Computed values

ScHfAu4 [P4/mmm, No. 123] by SOGGA -> formation enthalpy -0.75 eV/atom
BaMg2AgAl [I4mm, No. 107] by DFT-r2SCAN -> formation enthalpy -0.17 eV/atom
Y2Ga2Se [R-3m, No. 166] by DFT-HSE06 (remark: doubtful: it includes the strain energy of another functional's geometry) -> formation enthalpy -1.32 eV/atom
YTiBr2Cl4 [P1, No. 1] by DFT (LDA) (remark: doubtful: it includes the strain energy of another functional's geometry) -> formation enthalpy -2.01 eV/atom
HfAuAl [P-6m2] by PET-OMat-S (machine-learned potential) -> formation enthalpy -0.56 eV/atom
Y2ZnGa3 [P3m1, No. 156] by PET-OMAD-S (machine-learned potential) -> formation enthalpy -0.67 eV/atom
MgZn6Se6Te [R3m, No. 160] by DFT-PBEsol -> formation enthalpy -0.66 eV/atom
PbZn2CdSe2Te2 [Cm] by OFR2 -> formation enthalpy -0.48 eV/atom
ordered SrSe0.75Te0.25 [I4/mmm, No. 139] by PBEsol+D3 -> formation enthalpy -1.98 eV/atom
LuLiO2 [P6_3/mmc, No. 194] by r2SCAN+D3(BJ) -> formation enthalpy -3.09 eV/atom
VRh2Pd [P4/mmm, No. 123] by DFT-PBEsol -> formation enthalpy -0.30 eV/atom
Rb2KInBr4 [P2/m, No. 10] by MACE-MPA-0 (machine-learned potential) -> formation enthalpy -1.61 eV/atom
NbAu [P4/mmm, No. 123] by BEEF-vdW -> formation enthalpy -0.04 eV/atom
RbKZnO2 [I4mm, No. 107] by DFT-PBEsol -> formation enthalpy -1.30 eV/atom
Hf2ZrIn9 [Fmmm, No. 69] by DFT-PBEsol -> formation enthalpy -0.20 eV/atom
K2MgPbTe4 [I-42m, No. 121] by PET-OMAD-S (machine-learned potential) -> formation enthalpy -0.66 eV/atom
Fr2MnI6 [Fm-3m] by DFT-r2SCAN -> formation enthalpy -1.22 eV/atom
GaAl3As2Sb2 [Cm] by DFT (LDA) -> formation enthalpy -0.29 eV/atom
HfCu4Ga [F-43m, No. 216] by DFT-r2SCAN -> formation enthalpy -0.13 eV/atom
BaY2Ag3 [P4/mmm, No. 123] by vdW-DF2 -> formation enthalpy -0.37 eV/atom
LaCuHfS4 [Imma, No. 74] by GAM (remark: doubtful: it includes the strain energy of another functional's geometry) -> formation enthalpy -1.10 eV/atom
YSn3Sb4 [Pm-3m, No. 221] by DFT (LDA) -> formation enthalpy -0.24 eV/atom
Ti2CuAl8 [P4/mmm, No. 123] by DFT-PBEsol -> formation enthalpy -0.28 eV/atom
CdHg2Te3 [P3m1, No. 156] by DFT (LDA) -> formation enthalpy -0.14 eV/atom
Co4FeNi3 [Im-3m, No. 229] by DFT-PBEsol -> formation enthalpy 0.12 eV/atom
Hf2Zr3In [P4/mmm, No. 123] by PET-OMat-S (machine-learned potential) -> formation enthalpy -0.09 eV/atom
ordered MnGeS0.5Te1.5 [R3m, No. 160] by N12 (remark: not the ground state) -> formation enthalpy 0.05 eV/atom
Zn2Ga [P-3m1, No. 164] by rSCAN -> formation enthalpy 0.06 eV/atom
MgTaSb [P4/nmm, No. 129] by PET-OMAD-S (machine-learned potential) -> formation enthalpy -0.20 eV/atom
Mg4AlSn [P4/mmm, No. 123] by DFT-r2SCAN -> formation enthalpy -0.05 eV/atom
SrMgInAl2 [Imm2, No. 44] by MS0 (remark: doubtful: it includes the strain energy of another functional's geometry) -> formation enthalpy -0.29 eV/atom
ordered LaSb0.2P0.8 [Immm, No. 71] by MACE-MPA-0 (machine-learned potential) -> formation enthalpy -1.50 eV/atom